DFT results

Within DD-RSH-CAM with spin-orbit coupling, W₃V₂O₁₄ (Cm, monoclinic) is found to have a calculated band gap of 3.58 eV.